DFT results

crystal	space group	functional	remark	formation energy [eV/atom]
monoclinic FeTaTeSe2	Pm	rVV10	not the ground state	-0.40